Computed values

r²SCAN predicts that Er₆Mg₂₃H [Fm3̄m, #225] (ISPIN = 1) has a heat of formation of -0.1 eV atom⁻¹.
r2SCAN+rVV10 predicts that CsBa₆ScRu₄O₁₈ [P3̄m1, #164] has a volume per atom of 16 Å^3/atom.
r²SCAN gives MgGa₂SnN₄ [Pmn2₁, #31] a magnetization M of 0.0 μB/atom.
DD-RSH-CAM with spin-orbit coupling predicts that zincblende cadmium(II) telluride [F4̄3m, #216] has a calculated DD-RSH-CAM minimum direct gap minus fundamental gap of 0.00 eV.
r2SCAN+rVV10 gives La6TeI10 [P-1] a volume per atom of 41 Å^3/atom.
r²SCAN gives BaIr₂B₂ [I4/mmm, #139] a compression modulus of 109 GPa.
r²SCAN predicts that Co₄Ni₄IrCu₃ [P3̄m1, #164] has a volume per atom of 11 Å^3/atom.
HSE06+D3 predicts that BiSbSe₂S [Pnma, #62] has a heat of formation of -0.4 eV atom⁻¹.
r²SCAN predicts that the (107) surface of Mn3Rh2Ir2 [I4/mmm] (slab: large) has an E_ads(N) from r2SCAN of -0.18 eV, an E_ads(O) from r2SCAN of -0.48 eV and an E_ads(N) − E_ads(O) (r2SCAN) of 0.30 eV.
r²SCAN gives Li2Co3Al4 [I4/mmm] a volume per atom of 13 Å^3/atom.
r²SCAN gives Ca₁₅Ge₇Si₂O₃₂ [P1, #1] a G-modulus of 46 GPa and a Young's modulus of 117 GPa.
r²SCAN gives Y₂MgB₄O₁₀ [P2₁/c, #14] a G-modulus of 127 GPa and a Young's modulus of 314 GPa.
PBEsol gives ScTiGe [P4/nmm, #129] a G-modulus of 53 GPa and a Young's modulus of 137 GPa.
the study of a defect in DD-RSH-CAM (with r2SCAN's lattice and size correction) predicts that interstitial H in Pr3ErO6 [R-3] (remark: 4f levels left out) has a donor level below the CBM (DD-RSH-CAM) of 2.23 eV, an EA − E_VBM of the defect (DD-RSH-CAM) of 4.50 eV, a DD-RSH-CAM depth of the defect's deepest level from the nearer band edge of 2.23 eV and a ΔE_form(H_i, q = +1, EF = E_VBM) from DD-RSH-CAM with a H₂(g) reservoir of -3.24 eV.
r2SCAN+U gives a neutral O-site vacancy (VO) in LiMg₂NiO₄ [Cmce, #64] (O-rich conditions) a ΔEf of 2.8 eV.
r²SCAN predicts that Cs₂PbHf₂O₆ [P2₁, #4] has a G-modulus of 25 GPa and a Young's modulus of 66 GPa.
r2SCAN+rVV10 gives the (0001) surface of CsPt2Al2 [R-3m] a workfunction of 1.4 eV.
r²SCAN predicts that CuCr₂Cl₆ [Cm, #8] has a largest atom-resolved magnetic moment of 3.12 μ_B, a saturation magnetisation μ_0M_s of 0.42 T, a magnitude of the spin polarisation of the Fermi-level density of states of 100 % and an energy advantage of parallel spin alignment over the best alternative arrangement of 9 meV per magnetic atom.
HSE06 predicts that Li59RhNb12O60 [P2/m] has a calculated band gap including spin-orbit coupling of 2.85 eV.
r²SCAN gives the (013) surface of ZrPdSb [Pnma] a workfunction of 4.0 eV.
r²SCAN gives the (001) surface plane of gallium(II) oxide [Pbca, #61] a surface energy per unit area of 1.2 J/m^2.
r²SCAN predicts that the (112) surface plane of Hf₂Ni₂InSb [I4̄2d, #122] (ISPIN = 1) (remark: may be polar) has a surface energy per unit area of 1.9 J/m^2.
r2SCAN+rVV10 gives CsIn3Br6 [Pnnm] a magnetization M of 0.0 μB/atom.
r²SCAN gives the (0001) surface of Zr16Cd5Ga5N8 [R3m] (slab: large) a ΔE_ads(CO) at the r²SCAN level of -0.34 eV.
r²SCAN gives CuSc₂₃Se₂₄S₂₄ [P1, #1] an E_compound − E_competing phases of 87 meV per atom.
HSE06 gives perovskite barium hafnium sulfide a calculated minimum vertical gap between the valence and conduction bands of 1.68 eV and a calculated band gap including spin-orbit coupling of 1.66 eV.
r²SCAN gives Pd₂AuIn [P4/mmm, #123] a heat of formation of -0.5 eV atom⁻¹.
r²SCAN gives Nb₂₀WO₅₃ [P4/m, #83] a volume per atom of 15 Å^3/atom.
derived from HSE06, and from the study of a defect (r2SCAN, against HSE06's band edges) predicts that an interstitial H atom (Hᵢ) in BeGa₂O₄ [R3̄, #148] has a formation energy of H⁺ with the Fermi level at the H donor level of 2.10 eV.
HSE06+D3 gives GaSn₃I₅BrCl₃ [P3̄, #147] a volume per atom of 36 Å^3/atom.
r²SCAN predicts that CuZn4S4F [P213] has a G-modulus of 22 GPa and a Young's modulus of 60 GPa.
r²SCAN gives BaSiP₂ [C2/c, #15] a heat of formation of -0.9 eV atom⁻¹.